tetragonal CoCuIn2 [#123], In_Cu^×, 32-atom cell
functional: r2SCAN+rVV10
electronic density of states near the Fermi level (within about 0.4 eV): 0.304 states/eV per atom
total spin magnetic moment of the cell: 0.000 Bohr magnetons
largest local magnetic moment (spin contribution): 1.198 Bohr magnetons

rhombohedral Sr4Pt2Pd [#166]
functional: SOGGA11
electronic density of states near the Fermi level (within about 0.4 eV): 0.373 states/eV per atom

B2 RuAl [#221]
functional: optB88-vdW
electronic density of states near the Fermi level (within about 0.4 eV): 0.765 states/eV per atom

fluorite-type PtSn2 [#225], Ru_Sn, 1 in 16
functional: optB88-vdW
electronic density of states near the Fermi level (within about 0.4 eV): 0.497 states/eV per atom

trigonal BaMgZn2Al2 [#164], In_Zn, 1 in 8
functional: r2SCAN
electronic density of states near the Fermi level (within about 0.4 eV): 0.439 states/eV per atom

YFe4Ni8 [C2/m]
functional: HSE06
electronic density of states near the Fermi level (within about 0.4 eV): 0.222 states/eV per atom
spin polarization near the Fermi level: 8.24 %
largest local magnetic moment (spin contribution): 3.320 Bohr magnetons

Hf4AuZn3 [Pmm2], neutral Hf-on-Zn antisite (site 1 of 3), 32-atom cell
functional: PBEsol
electronic density of states near the Fermi level (within about 0.4 eV): 0.890 states/eV per atom

orthorhombic CoNi3Al4 [#47], Sn_Al (next to 4 Co and 4 Ni), 1 in 16
functional: HSE06
electronic density of states near the Fermi level (within about 0.4 eV): 0.264 states/eV per atom
spin polarization near the Fermi level: -15.13 %
total spin magnetic moment of the cell: 6.814 Bohr magnetons
largest local magnetic moment (spin contribution): 1.455 Bohr magnetons

monoclinic Sr4Ni8GaSiGe2 [#6]
functional: BEEF-vdW
electronic density of states near the Fermi level (within about 0.4 eV): 0.476 states/eV per atom

D019 Ti3Sn [P63/mmc]
functional: OFR2
electronic density of states near the Fermi level (within about 0.4 eV): 1.190 states/eV per atom

Mn2IrCo2PtAl2 [P-4m2], Ru substituting for Co (site 1 of 2), 1 in 8
functional: r2SCAN
electronic density of states near the Fermi level (within about 0.4 eV): 0.436 states/eV per atom
spin polarization near the Fermi level: 39.10 %
total spin magnetic moment of the cell: 35.81 Bohr magnetons
largest local magnetic moment (spin contribution): 3.496 Bohr magnetons

hexagonal Ti6CuGa2 [#189]
functional: BEEF-vdW
electronic density of states near the Fermi level (within about 0.4 eV): 1.203 states/eV per atom

trigonal Au6GeBi2 [#147]
functional: PBEsol
electronic density of states near the Fermi level (within about 0.4 eV): 0.318 states/eV per atom

majindeite (Mg2Mo3O8)
functional: WC
remark: doubtful: the cell's symmetry or starting geometry may have kept it from a lower structure
electronic density of states near the Fermi level (within about 0.4 eV): 0.078 states/eV per atom

monoclinic MgLa2Y [#12]
functional: r2SCAN+SOC
electronic density of states near the Fermi level (within about 0.4 eV): 1.182 states/eV per atom

tetragonal LaAgIn5 [#123], Vac_In^× (11-fold site), 28-atom cell
functional: vdW-DF-cx
electronic density of states near the Fermi level (within about 0.4 eV): 0.468 states/eV per atom

Sc2IrPt3 [R-3m]
functional: LDA (VWN)
electronic density of states near the Fermi level (within about 0.4 eV): 0.892 states/eV per atom

trigonal Cu8In3Sn [#156]
functional: WC
electronic density of states near the Fermi level (within about 0.4 eV): 0.266 states/eV per atom

tetragonal Y2RuNi [#123], La_Y, 1 in 16
functional: HSE12s
electronic density of states near the Fermi level (within about 0.4 eV): 0.345 states/eV per atom

cubic Nb6RuAu [#200], Ag_Ru, 1 in 4
functional: HISS
electronic density of states near the Fermi level (within about 0.4 eV): 0.689 states/eV per atom

TiTa5Al2C4 [P3m1], Ge substituting for Al (next to 6 Al and 6 Ta), 1 in 8
functional: HSE06
electronic density of states near the Fermi level (within about 0.4 eV): 0.214 states/eV per atom

trigonal SnGe14C [#156]
functional: r2SCAN
electronic density of states near the Fermi level (within about 0.4 eV): 0.074 states/eV per atom

Y2Pd4GaGe3 [C222], Bi substituting for Ge (4-fold site), 1 in 9
functional: r2SCAN+rVV10
electronic density of states near the Fermi level (within about 0.4 eV): 0.482 states/eV per atom

TaNb6C2N5 [P-6m2], O substituting for N (site 1 of 3), 20% O
functional: optB86b-vdW
electronic density of states near the Fermi level (within about 0.4 eV): 0.265 states/eV per atom